Calculated properties

formula & space group & case & theory & remark & N(E) within ~0.2 eV of E_F [states/eV per atom] \\
\hline
CuIn₅ (100) surface & I4/mcm & 10.4 Å slab & r2SCAN & - & 0.416 \\
SrNi₂Ge (112̄0) surface & R3̄m & 8.2 Å slab & PBEsol & - & 0.777 \\
GeSi₈C (112̄0) surface & R3m & 7.4 Å slab & optB88-vdW & - & 0.227 \\
Zr₂NiZn₃ (101̄0) surface & P6₃/mmc & 4.4 Å slab & HISS & - & 0.758 \\
IrNi2Sb6 & P-31m & (10-10) surface, 11.5 Å film & PBEsol & - & 0.546 \\
Mg2Si & P-62m & (10-10) surface, 6.1 Å film & LDA & doubtful & 0.600 \\
TiRu₂Ni₃Al₄ & - & film, in (110) orientation,, approximately 8 Å thick & r2SCAN & - & 0.544 \\
Pd₈Al₂Sb (100) surface & C2/m & 19.8 Å slab & r2SCAN & - & 0.400 \\